Simulation summary

We ran PET-OMat-S (machine-learned potential) on ilmenite-type lithium niobate in R-3 (biaxially strained by -0.5% in the (0001) plane) and found that its strain energy Es is 0.521 meV per atom and its average of the two in-plane principal stresses (tension taken as positive) is -1.418 GPa.
We ran SevenNet-0 (machine-learned potential) on Sn4CuNi in P4/mmm (shear strain of +2.4% between the [110] and [001] directions) and found that its strain energy Es is 0.391 meV per atom and its τ is 0.245 GPa.
We ran MACE-MPA-0 (machine-learned potential) on Li5AgCu4 in Cmmm (-2.25% uniaxial strain along [100], other dimensions held) and found that its strain energy Es is 1.336 meV per atom and its tension-positive uniaxial stress is -1.361 GPa.
We ran PET-OMAD-S (machine-learned potential) on NiAl3 (nickel trialuminide) in C2/m (ε_[100] = -1%, uniaxial) and found that its strain energy Es is 0.281 meV per atom and its tension-positive uniaxial stress is -0.686 GPa.
When W2Se3Te in P3m1 (biaxially strained by -3% in the (0001) plane) is calculated with DFT-LDA, the strain energy Es is 28.26 meV per atom and the average of the two in-plane principal stresses (tension taken as positive) is -7.602 GPa.
We ran PET-OMAD-S+D3(BJ) (machine-learned potential) on AlB2N2P in I-4m2 (ε_[110] = -3%, uniaxial) and found that its strain energy Es is 6.577 meV per atom and its tension-positive uniaxial stress is -7.500 GPa.
When spinel nickel germanate (biaxially strained by -1% in the (001) plane) is calculated with rigid-ion Morse (force field), the strain energy Es is 1.832 meV per atom and the average of the two in-plane principal stresses (tension taken as positive) is -2.949 GPa.
When In2Al5P3As4 in R3m (-4.5% uniaxial strain along [0001]) is calculated with r2SCAN meta-GGA, the strain energy Es is 20.22 meV per atom and the tension-positive uniaxial stress is -6.093 GPa.